Calculated properties

Formula  Space group  System  Theory  Remark  Result
Sc3Si5  P31m  Ge substituting for Si (6-fold site), 1 in 15  r2SCAN+SOC  -  density of states within about 0.4 eV of the Fermi energy 0.357 states/eV per atom
YFe2Ga2C  P4/mmm  Lu substituting for Y, 1 in 4  DFT (PBEsol)  -  density of states within about 0.4 eV of the Fermi energy 0.644 states/eV per atom
CIn2Ni6  P4/mmm, no. 123  neutral Ni monovacancy (V_{Ni}) (13-fold site), calculated in a cell of 36 atoms  r2SCAN+rVV10  -  density of states within about 0.4 eV of the Fermi energy 0.613 states/eV per atom
Pt5Pu  F-43m, no. 216  Au at the Pt position (Au_{Pt}) (6-fold site), 1/20 substitution  DFT (PBEsol)  not the ground state  density of states within about 0.4 eV of the Fermi energy 1.695 states/eV per atom; degree of spin polarisation around EF 63.30 %; largest on-site spin moment 4.580 μ_B
CuPbSe3Yb  Cmcm, no. 63  -  SOGGA  -  density of states within about 0.4 eV of the Fermi energy 0.656 states/eV per atom
Al2Cu5Ni  Fddd, no. 70  Hg at the Al position (Hg_{Al}), 1/8 substitution  DFT (PBEsol)  -  density of states within about 0.4 eV of the Fermi energy 0.378 states/eV per atom
Co7NiRu4  P3m1, no. 156  Cu at the Ru position (Cu_{Ru}) (site 3 of 4), dopant: Cu, 25%  N12  -  density of states within about 0.4 eV of the Fermi energy 1.277 states/eV per atom; degree of spin polarisation around EF -22.45 %; total magnetization of the cell 9.697 μ_B; largest on-site spin moment 1.632 μ_B
PtTe  R-3m, no. 166  Mo at the Pt position (Mo_{Pt}), 1/14 substitution  hybrid DFT (HSE06)  -  density of states within about 0.4 eV of the Fermi energy 0.370 states/eV per atom
C3Nb2VW  R3m, no. 160  neutral vanadium monovacancy (v_{V}), calculated in a cell of 28 atoms  hybrid DFT (HSE06)  -  density of states within about 0.4 eV of the Fermi energy 0.330 states/eV per atom
CrCo5  P1  -  DFT (r2SCAN)  doubtful  density of states within about 0.4 eV of the Fermi energy 0.926 states/eV per atom; degree of spin polarisation around EF -40.95 %; largest on-site spin moment 2.375 μ_B
Cu2GeHgS2Te2  Fmm2, no. 42  Zn at the Cu position (Zn_{Cu}), 1/8 substitution  DFT-LDA  -  density of states within about 0.4 eV of the Fermi energy 0.159 states/eV per atom
VCo2Pt  R-3m  neutral Co-on-Pt antisite, 36-atom cell  vdW-DF2  doubtful  density of states within about 0.4 eV of the Fermi energy 0.825 states/eV per atom; degree of spin polarisation around EF -17.71 %; total magnetization of the cell 8.709 μ_B; largest on-site spin moment 0.727 μ_B